Q: What does RPBE give for Al solute at the bcc Mo Σ5 (001) twist grain boundary (0.99 nm² per solute atom) (remark: the same calculation in r2SCAN missed its lab check)?
A: The segregation energy from a substitutional site in bulk Mo (negative if bound) (most stable site) is -0.24 eV.